Calculated properties

CCSD(T)//ωB97X-D3(BJ) predicts that the gas-phase dissociative ionization e⁻ + InMe3(NCMe) → InMe2(NCMe)⁺ + CH3 + 2 e⁻ (NCMe: acetonitrile) (remark: not checked against measurements) has a thermodynamic energy threshold E_thr at 0 K of 7.65 eV.